First-principles data

| Formula | Space group | System | Method | Remark | Result |
|---|---|---|---|---|---|
| cubic ordered In0.25Al0.75P | P-43m | substitutional O on the P site, an ordered alloy, with the pure elements as reservoirs | rev-vdW-DF2 with HSE06 band edges | not checked against measurements | defect formation enthalpy with the Fermi energy at midgap -1.70 eV; favoured charge state with the Fermi energy at the middle of the band gap 1 e |
| cubic ordered Ga0.875Al0.125As | F-43m | substitutional Zn on the Ga site, an ordered alloy, on the 24g site with 4 As neighbours at a mean 2.46 Å, with the pure elements as reservoirs | HSE | not checked against measurements | defect formation enthalpy with the Fermi energy at midgap 0.38 eV; favoured charge state with the Fermi energy at the middle of the band gap -1 e; E_f(q = -1, E_F = E_VBM) 1.13 eV |